Ta4WTe10 (Cm), neutral Te vacancy (site 10 of 10), 45-atom cell, from the pure elements | mBEEF (remark: doubtful: it includes the strain energy of another functional's geometry) | formation enthalpy 2.0 eV
Sc₆Te₂Se (C2/m, no. 12), neutral Sc monovacancy (next to 2 Se), 27-site supercell, all Δμ = 0 relative to the elemental phases | PBEsol | formation enthalpy 1.0 eV
ZnZr₅Sb₃ (P6₃/mcm, no. 193), neutral Zr monovacancy (8-fold site), 36-site supercell, all Δμ = 0 relative to the elemental phases | r2SCAN | formation enthalpy 1.7 eV
GaNiRuMg (F-43m, no. 216), neutral Ni antisite on the Mg site, 32-site supercell, all Δμ = 0 relative to the elemental phases | mBEEF (remark: doubtful: it includes the strain energy of another functional's geometry) | formation enthalpy 0.6 eV
SbP₅ (Cm, no. 8), neutral P monovacancy (site 2 of 5), 60-atom host supercell, Sb-rich regime | TM (remark: doubtful: it includes the strain energy of another functional's geometry) | formation enthalpy 1.3 eV
Au₃PtSc₄ (Pmmm, no. 47), neutral Au antisite on the Sc site (next to 8 Au), 32-site supercell, all Δμ = 0 relative to the elemental phases | PBEsol | formation enthalpy 0.4 eV
AlInPAs (P-4m2, no. 115), neutral Al antisite on the As site, 32-site supercell, all Δμ = 0 relative to the elemental phases | MS-B86bl | formation enthalpy 3.0 eV
Cu₂Li₂TeO₆ (C2/m, no. 12), neutral interstitial Xe, 33-site supercell, all Δμ = 0 relative to the elemental phases | HSE06 (remark: doubtful: it includes the strain energy of another functional's geometry) | formation enthalpy 7.2 eV